We ran DFT-LDA on Zr2HfC3 (P-3m1) (remark: doubtful: it includes the strain energy of another functional's geometry) and found that its ΔE$_{f}$ is -1.00 eV atom⁻¹.

We ran DFT (PBEsol) on Al$_{3}$GaSb$_{4}$ (P$\bar{4}$3m) (+1% equibiaxial strain in (001)) and found that its strain energy per atom is 1.461 meV atom⁻¹ and its half-trace of the in-plane stress tensor (compression negative) is 0.798 GPa.

When Rh$_{2}$Al$_{5}$ (P6$_{3}$/mmc) (+1.5% equibiaxial strain in (10$\bar{1}$0)) is calculated with DFT (PBE), the average DOS within approximately ±0.4 eV of the Fermi level is 0.179 states/eV per atom.

We ran DFT (PBEsol) on wurtzite SiGe (P6$_{3}$mc) (-2.4% strain applied along the [11$\bar{2}$0] axis) and found that its strain energy per atom is 6.214 meV atom⁻¹ and its uniaxial stress σ (positive in tension) is -3.886 GPa.

We ran PET-OMat-S (machine-learned potential) on In2Al5As5Sb2 (R3m) and found that its ΔE$_{f}$ is -0.30 eV atom⁻¹.

We ran DFT (r2SCAN) on Na$_{2}$Br$_{3}$ (R$\bar{3}$c) (remark: doubtful: it includes the strain energy of another functional's geometry) and found that its ΔE$_{f}$ is -1.32 eV atom⁻¹.

When CdPbSTe (R3m) is calculated with hybrid DFT (HSE06), the computed VBM–CBM gap is 0.80 eV.

When Sr$_{2}$TiRuO$_{6}$ (I4/m) is calculated with DFT (PBE), the crystallographic density D$_{x}$ is 5.673 g/cc, the average distance from each atom to its closest neighbor is 2.111 angstrom, the a-axis length is 5.573 angstrom, the unit-cell edge length c is 7.919 angstrom and the avg. NN distance at the Ti site (6 neighbors) is 1.968 angstrom.